SCAN+rVV10 gives Tl2AsPF8 (space group C2) a mean electron effective mass of 1.39 m_e.

r²SCAN predicts that BeCaPH (space group P3m1) has a lattice constant a of 3.770 Å, a lattice constant c of 4.418 Å, a density of 2.475 g/cm³ and a mean distance to the nearest neighbour of 1.848 Å.

vdW-DF2 predicts that KBeAs (space group P-6m2) has an elastic constant C13 of 6.94 GPa, an elastic constant C33 of 62.19 GPa, an elastic constant C44 of 15.98 GPa, a Poisson's ratio (Hill average) of 0.199, a longitudinal speed of sound in a polycrystal of 5.152 km/s and a transverse speed of sound in a polycrystal of 3.157 km/s.

HSE06 gives Mg2Sc2Ni (space group I4/mmm) (+2% biaxial strain in the (001) plane, other dimensions held) a calculated band gap of 0.00 eV.